First-principles data

According to DFT-r2SCAN, Sn₂S₃Se in Ima2 has a length of lattice vector a of 7.532 Å, a lattice constant b of 10.55 Å, a lattice parameter c of 7.418 Å, a mass per unit volume of 4.651 g cm⁻³, a mean nearest-neighbour distance of 2.600 Å and a minimum first-shell distance around S of 2.579 Å.